Task: estimate the DFT (LDA) result for monoclinic Ba2CN2Cl2 (#12).
Answer: calculated band gap 4.18 eV

Q: What does DFT-r2SCAN give for hexagonal CaMoN2 (#194)?
A: The density is 6.028 g/cm³, the mean distance to the nearest neighbour is 2.203 Å, the lattice constant a is 3.025 Å, the lattice constant c is 11.40 Å and the mean distance from the Ca site to its 6 nearest neighbours is 2.369 Å.

Task: estimate the DFT (LDA) result for rhombohedral HIrS2 (#160).
Answer: calculated band gap 1.21 eV

Q: What does optB88-vdW give for rhombohedral Sr2Rh3Al (#166) (at the lattice parameters of Ca2Rh3Al)?
A: The density of states within about 0.2 eV of the Fermi level is 0.397 states/eV per atom.

Task: estimate the DFT-r2SCAN result for cubic CaLaAgGa (#216).
Answer: lowest optical phonon at the zone centre (negative if imaginary) 70.76 cm⁻¹

Q: What does r2SCAN+D3(BJ) give for monoclinic CdIn2S2Se2 (#5)?
A: The mean electron effective mass is 0.18 m_e.

Task: estimate the DFT-r2SCAN result for hexagonal VSi2.
Answer: phonon-limited resistivity at 300 K 50.5 μΩ cm
When it is measured, the resistivity is 66.5 μΩ cm (bulk cast sputtering target).

Q: What does DFT-PBEsol give for wurtzite BP ((10-10)-plane biaxial strain: +1%)?
A: The energy relative to the unstrained cell is 3.177 meV/atom and the mean in-plane stress, positive in tension is 4.385 GPa.